Calculated properties

formula & symmetry & case & theory & remark & formation energy [eV] \\
\hline
GeSi5 & Cm, no. 8 & neutral Ge antisite on the Si site (site 5 of 10), germanium-rich, 36 atoms/cell & DFT-PBEsol & - & 0.14 \\
KCo2In9 & P6/mmm, no. 191 & neutral In-site vacancy (10-fold site), 24-atom cell, chemical potentials of the pure elements & PET-OMat-S (machine-learned potential) & - & 0.87 \\
TiZrN2 & P4/mmm & neutral O interstitial, 32-atom cell, from the pure elements & DFT (LDA) & doubtful: it includes the strain energy of another functional's geometry & -1.18 \\
TiAl2 & Cmmm & neutral Al vacancy (site 1 of 3), 36-atom cell, Ti-rich & DFT (LDA) & doubtful: it includes the strain energy of another functional's geometry & 1.48 \\
GaSb & - & neutral Ga antisite on the Sb site, gallium-rich, 32 atoms/cell & DFT (r2SCAN) & doubtful: it includes the strain energy of another functional's geometry & 0.44 \\
ZrTa2C3 & P-3m1, no. 164 & neutral interstitial H atom, 36-atom cell, chemical potentials of the pure elements & PET-MAD-S 1.6 (machine-learned potential) & - & 0.90 \\
HfZrTi2O8 & Pm, no. 6 & neutral O-site vacancy (site 1 of 8), 24-atom cell, chemical potentials of the pure elements & MACE-MPA-0 (machine-learned potential) & - & 4.60 \\
ordered Mg0.75Zn0.25O & P-6m2, no. 187 & neutral Mg-site vacancy (site 1 of 2), 32-atom cell, chemical potentials of the pure elements & MACE-MPA-0 (machine-learned potential) & - & 6.46 \\
Hf2Pd & I4/mmm & neutral Pd-on-Hf antisite, 27-atom cell, Hf-rich & DFT (r2SCAN) & - & 2.03 \\
Ga2AlP3 & P3m1, no. 156 & neutral interstitial F atom, 24-atom cell, chemical potentials of the pure elements & PBEsol+D3 & doubtful: it includes the strain energy of another functional's geometry & -1.94 \\
ZrSnS3Se & P3m1, no. 156 & neutral Se-site vacancy, 24-atom cell, chemical potentials of the pure elements & DFT (LDA) & doubtful: it includes the strain energy of another functional's geometry & 3.47 \\
GeSi5N8 & I-4 & neutral Si vacancy (site 2 of 2), 28-atom cell, from the pure elements & DFT (LDA) & doubtful: it includes the strain energy of another functional's geometry & 11.31 \\